{"formula": "free-standing HfO2 slab (parent phase: polar orthorhombic Pca21, orientation: (010), cation layers: 8)", "case": "polar c direction, relaxed lateral lattice parameters, as-cut area basis, both faces bare", "xc": "r2SCAN+rVV10", "remark": "not checked against measurements", "lower principal in-plane strain from the bulk's lattice (positive if tensile) [%]": -0.51, "higher principal in-plane strain from the bulk's lattice (positive if tensile) [%]": 0.76, "energy gained by relaxing the in-plane lattice [meV per cation]": 2.4}